{"formula": "LaYPd2", "sg": "P4/mmm", "xc": "PBEsol", "formation energy [eV per atom]": -0.8}
{"formula": "Ba3Br2Cl4", "sg": "Amm2", "xc": "r²SCAN", "formation energy [eV per atom]": -2.8}
{"formula": "monoclinic B4 C4 Cd1 Mg1", "sg": "P2/m", "xc": "r²SCAN", "formation energy [eV per atom]": 0.0}
{"formula": "cubic Cd2 Ge1", "sg": "Fm-3m", "xc": "WC", "formation energy [eV per atom]": 0.1}
{"formula": "trigonal Hg1 Pb2 S1 Se2", "sg": "P3m1", "xc": "SevenNet-0 (machine-learned potential)", "formation energy [eV per atom]": -0.4}
{"formula": "Sc3CoNiPt", "sg": "I4/mmm", "xc": "r²SCAN", "remark": "doubtful", "formation energy [eV per atom]": -0.7}
{"formula": "tetragonal La1 Lu1 S2", "sg": "P4/mmm", "xc": "r2SCAN+rVV10", "formation energy [eV per atom]": -2.2}
{"formula": "TaZrCrMo3", "sg": "R3m", "xc": "MS-PBEl", "formation energy [eV per atom]": 0.0}
{"formula": "cubic Mg1 Pt1 Si1", "sg": "F-43m", "xc": "PBEsol+SOC", "formation energy [eV per atom]": -0.6}
{"formula": "rhombohedral Al1 O3 Sc1", "sg": "R-3", "xc": "PBEsol", "formation energy [eV per atom]": -3.3}
{"formula": "cubic Ba2 O6 Ti1 Zr1", "sg": "Fm-3m", "xc": "HSE06", "formation energy [eV per atom]": -3.4}
{"formula": "tetragonal Ge1 Hg2 Te4", "sg": "I-4", "xc": "SevenNet-l3i5 (machine-learned potential)", "formation energy [eV per atom]": -0.1}